First-principles data

We ran EAM (force field) on Mg2Pb (space group Fm-3m) (+1.5% biaxial strain in the (001) plane) and found that its elastic strain energy is -0.309 meV atom⁻¹ and its direction-averaged in-plane stress σ_ip (positive for tension) is -0.088 GPa.
When monoclinic HfZrS2Se2 (space group Pm) (ε_[010] = +1.6%, uniaxial) is calculated with PBE+D3(BJ), the elastic strain energy is 2.120 meV atom⁻¹ and the longitudinal stress in uniaxial tension (+) or compression (−) is 1.882 GPa.
When Zn5Ge (space group R32) (+2.25% biaxial strain in the (0001) plane, other dimensions held) is calculated with GGA-PBE (remark: doubtful), the elastic strain energy is 8.096 meV atom⁻¹.
We ran GGA-PBEsol on a 2D slab of MoSe2 (biaxial strain ε_∥ = +2%) and found that its elastic strain energy is 10.33 meV atom⁻¹ and its mean in-plane 2D stress (positive = tensile) is 2.684 N/m.
When monoclinic Li5TaO5 (space group C2/m) (ε_[100] = +1.6%, uniaxial) is calculated with GGA-PBEsol, the elastic strain energy is 1.057 meV atom⁻¹ and the longitudinal stress in uniaxial tension (+) or compression (−) is 2.314 GPa.
We ran PET-OMAD-S (machine-learned potential) on MgZn7O8 (space group C2/m) (-1% biaxial strain in the (001) plane) and found that its elastic strain energy is 1.739 meV atom⁻¹ and its direction-averaged in-plane stress σ_ip (positive for tension) is -2.909 GPa.
We ran rigid-ion Morse (force field) on rhombohedral ScZnAlO4 (space group R3m) ((0001) in-plane biaxial strain of -1.5%) and found that its elastic strain energy is 4.724 meV atom⁻¹ and its direction-averaged in-plane stress σ_ip (positive for tension) is -4.867 GPa.
When rhombohedral In4AlP3As2 (space group R3m) ((0001) in-plane biaxial strain of -0.8%) is calculated with GGA-PBE, the elastic strain energy is 1.386 meV atom⁻¹ and the direction-averaged in-plane stress σ_ip (positive for tension) is -1.045 GPa.